DFT results

formula; system; functional; solute-to-nearest-Mo distance for the Mg solute [Å]; Bader charge of the Mg solute [e]; Voronoi cell volume of the Mg solute [Å³]
Mg at a Σ = 5 (001) twist boundary in bcc Mo; most stable site, solute coverage of 1 atom per 0.99 nm²; DFT-r2SCAN; 2.73; 1.56; 18.0